Computed values

diamond (C), Be–Ge complex (Be<sub>C</sub>–Ge<sub>C</sub>), charge -1, spin 1/2, about C3v symmetry, nucleus: Be with 3 C at 1.61 Å and 1 Ge at 1.88 Å, part of the defect, 1.88 Å from the atom with the most spin by r²SCAN on HSE06 geometries -> ⁹Be Fermi contact parameter -21.7 MHz, axial component b of the beryllium-9 hyperfine tensor (A∥ = A<sub>iso</sub> + 2b) -4.18 MHz, e²qQ/h (⁹Be) 1.87 MHz, net unpaired spin inside the atomic Voronoi polyhedron 0.196 electrons
4H-SiC, Be–P complex (Be<sub>Si</sub>–P<sub>C</sub>), 4H polytype, charge 0, spin 1/2, on the hexagonal site of Si and the quasi-cubic site of C, about C1 symmetry, nucleus: Be with 3 C at 1.81 to 1.85 Å and 1 P at 2.12 Å, part of the defect, 2.12 Å from the atom with the most spin by DD-PBE0 on HSE06 geometries -> ⁹Be Fermi contact parameter -6.15 MHz, axial component b of the beryllium-9 hyperfine tensor (A∥ = A<sub>iso</sub> + 2b) -0.92 MHz, e²qQ/h (⁹Be) 1.34 MHz, net unpaired spin inside the atomic Voronoi polyhedron 0.058 electrons